DFT results

r2SCAN gives an O atom (bonded to 2 Ga and 1 Zn at 1.83 to 2.02 Å) in a-InGaZnO4 (cooling rate 270 K/ps) (defect-free, quenched sample 7) (remark: such values missed their lab check; a learned potential made the glass) a ¹⁷O quadrupole coupling constant (C_Q) of 4.66 MHz and an EFG asymmetry parameter η of 0.36.